Computed values

Calculations on aluminum at the hafnium position adjacent to nitrogen at the oxygen position in monoclinic hafnium oxide in P21/c, monoclinic (charge +1, spin 1/2, on the O site with 3 Hf at a mean 2.08 Å, about C1 symmetry, nucleus: Hf with 6 O at 2.06 to 2.24 Å and 1 N at 2.14 Å, 2.14 Å from the atom with the most spin) with HSE06 (remark: this charge is never the stable one; the isotropic part lacks core polarization) yield an isotropic hyperfine coupling constant of ¹⁷⁷Hf of -13.0 MHz and a dipolar ¹⁷⁷Hf hyperfine coupling constant T (A∥ = a_iso + 2T) of -0.68 MHz.